Calculated properties

α-cristobalite SiO2(101) with OSi(CH3)3 and OH surface densities of 2.4 and 2.4 nm⁻², respectively, band of the antisymmetric C-H stretch of CH3 bonded to Si (24 modes per cell), simulation cell of 1.6 nm²
functional: DFT (PBEsol)
remark: one of several forms of this termination
mean length of the stretching bonds: 1.103 Å

bare Si(001) slab with the (2×1) reconstruction, band of the symmetric C-H stretch of CH3 bonded to Si (one mode per cell) at the reacting site after the step SiH3CH3(g) → SiH2CH3* + H* (at the two atoms of one dimer (bare Si and bare Ge)), simulation cell of 2.4 nm²
functional: r²SCAN+rVV10
remark: the product may have lower forms
mean length of the stretching bonds: 1.094 Å
Cartesian force constant between the bond's two atoms (along the bond): 30.2 eV/Å²